Simulation summary

Compound & Symmetry & System & Functional & Result \\
\hline
BiCuSe2 & P3m1 & (01-13) surface & r2SCAN+rVV10 & surface energy σ 0.4 J/m^2 \\
NiPd2O5 & Cmcm & - & r2SCAN+U & magnetic moment per atom 0.0 Bohr magnetons per atom \\
sodium orthoplumbate (Na4PbO4) & Cmcm & - & G0W0@HSE06 & minimum direct G0W0 band gap (HSE06 starting point) 4.30 eV; minimum direct gap minus fundamental gap (G0W0 on HSE06) 0.00 eV \\
LiZr2Co4Pd2In3 & Immm & - & DFT (r2SCAN) & ρ 8.58 g/cc; formation energy with respect to competing phases 84 meV/atom; cohesive energy 4.28 eV atom⁻¹; electronic density of states at the Fermi level N(EF) 0.29 per eV per atom \\
Cd2TeSe & R3m & - & hybrid DFT (HSE06) & calculated smallest direct band-gap energy Eg,dir 1.06 eV; calculated band gap with SOC 0.77 eV \\
NaFe4Sb12 & Cm & - & DFT (r2SCAN) & shear modulus μ 30 GPa; elastic modulus 74 GPa \\
WNF & P3 & no spin & DFT (r2SCAN) & ρ 10.14 g/cc; cohesive energy 5.94 eV atom⁻¹; electronic density of states at the Fermi level N(EF) 0.051 per eV per atom \\
Tl4TiO4 & P-1 & - & DFT (r2SCAN) & E_form -1.6 eV atom⁻¹ \\
Fe24AsSe3S20 & Cmm2 & (001) surface & DFT (r2SCAN) & surface energy σ 0.0 J/m^2 \\
Al2WO6 & P21/c & no spin & DFT (r2SCAN) & E_form -2.8 eV atom⁻¹ \\
Ba4Mn6BiSbAs6 & P4mm & - & DFT (r2SCAN) & E_form -0.9 eV atom⁻¹ \\
Co2NiAs & Cmcm & - & DFT (r2SCAN) & E_form 0.0 eV atom⁻¹ \\